First-principles data

## 57R-SiC (R3m), holes
HSE06 + SOC results
S (900 K, doping 1e+18 cm⁻³): 747 μV/K
S (900 K, doping 1e+19 cm⁻³): 549 μV/K
S (900 K, doping 1e+20 cm⁻³): 351 μV/K
S (900 K, doping 1e+21 cm⁻³): 163 μV/K